Formula  Space group  Case  Theory  Remark  Structural energy difference relative to the R3m form [meV/atom]
GaSCl  P3m1  -  DFT-LDA  doubtful: it includes the strain energy of another functional's geometry  1.41
4H-SiC  P6₃mc  started as P63mc (form 1)  SevenNet-l3i5 (machine-learned potential)  -  0.93
rutile WO2  P42/mnm  -  r²SCAN+rVV10  doubtful: it includes the strain energy of another functional's geometry  38.05
HgS  P4₂/mnm  -  vdW-DF3-opt2  doubtful: it includes the strain energy of another functional's geometry  35.64
HgSbAs  P3m1  -  HSE12s  doubtful: it includes the strain energy of another functional's geometry  0.54